Computed values

PBEsol gives In5AlP3Sb3 (P3m1) a bulk modulus of 54 GPa.

LDA predicts that Hf3ZrS8 (R-3m, rhombohedral) (remark: doubtful: it includes the strain energy of another functional's geometry) has an energy of formation of -1.7 eV/atom.

r2SCAN gives lithium nitride (P6/mmm, hexagonal) a median energy of the optical transitions of 4.033 eV and an energy relative to the Pm-3m structure of -13.99 meV/atom.

PBEsol gives Y2Cu4Bi5 (I4/mmm, tetragonal) a volume of 23 Å³/atom.

PET-MAD-S 1.6 (machine-learned potential) predicts that Na2AgPS4 (I-4, tetragonal) has a bulk modulus of 34 GPa.

r2SCAN predicts that chalcopyrite silver gallium telluride has a shear modulus (Hill average) of 18.12 GPa, a Young's modulus (Hill average) of 48.12 GPa, an elastic constant C11 of 63.15 GPa, an elastic constant C12 of 38.01 GPa and an elastic constant C13 of 39.46 GPa.

HSE06+D3(BJ) predicts that Zr2I5F (Amm2, orthorhombic) has a calculated smallest direct gap of 0.967 eV.

PET-OMat-S (machine-learned potential) gives Ag2CdGeS3Se (Cm) a volume of 24 Å³/atom.

PBEsol predicts that Li2HgSiSe3Te (P1, triclinic) (50% unlike-species pairs, P1 ordering) has a density of 5.009 g/cm³, a mean distance to the nearest neighbour of 2.416 Å, a lattice constant a of 7.043 Å, a lattice constant b of 7.150 Å and a lattice constant c of 8.417 Å.

r2SCAN+D3(BJ) gives W3NbSe8 (P-6m2, hexagonal) a volume of 21 Å³/atom.

DSH gives C4H5N3O5 (P-1) (-0.75% biaxial strain in the (001) plane) a calculated band gap of 5.5 eV.

PBEsol gives 1T-PtSe2 (P-3m1) a density of states within about 0.2 eV of the Fermi level of 0.234 states/eV per atom and a mean Fermi velocity of 3.708 10⁵ m/s.

HSE06 predicts that rhombohedral lanthanum ferrite (R-3c, rhombohedral) (under uniaxial strain of +2% in the [11-20] direction) (remark: doubtful: the cells may differ in a second way, such as a distortion that only some of them made, so their differences needn't come from the stated change) has a calculated band gap of 1.9 eV.

v2-sregTM gives V2TiWS8 (Pmm2, orthorhombic) a density of states within about 0.4 eV of the Fermi level of 0.426 states/eV per atom, a spin polarisation near the Fermi level of 22.31 % and a largest spin moment on one atom of 0.805 μB.

PBEsol gives CdZnSSe (P63mc) a volume of 24 Å³/atom.

TM gives Co3Pd2Ni3 (P3m1, trigonal) a density of states within about 0.2 eV of the Fermi level of 1.091 states/eV per atom, a spin polarisation near the Fermi level of -70.16 % and a largest spin moment on one atom of 1.882 μB.

SCAN gives HSbS2 (C2/m, monoclinic) (remark: doubtful: it includes the strain energy of another functional's geometry) an energy of formation of -0.2 eV/atom.

r2SCAN gives Ca3In2Ge4 (C2/m, monoclinic) an energy of formation of -0.5 eV/atom.

PBEsol predicts that rubidium oxide (Pnma, orthorhombic) has an elastic Debye temperature of 169.8 K.

HSE06 gives K2PbTa2O7 (I4/mmm) a density of 7.236 g/cm³, a mean distance to the nearest neighbour of 2.150 Å, a lattice constant a of 3.987 Å, a lattice constant c of 21.93 Å and a mean distance from the Pb site to its 12 nearest neighbours of 2.803 Å.

HSE06 predicts that SiC2N4 (Pn-3m) has a calculated smallest direct gap of 5.586 eV.

PBEsol predicts that wolframite-type gallium tantalate (P2/c, monoclinic) has a median energy of the optical transitions of 7.678 eV.

RPA@r2SCAN gives MoIr (Pm-3m) an energy of formation of 0.3 eV/atom.

LDA predicts that Ga3Se2 (R-3m, rhombohedral) has a density of states within about 0.2 eV of the Fermi level of 0.268 states/eV per atom.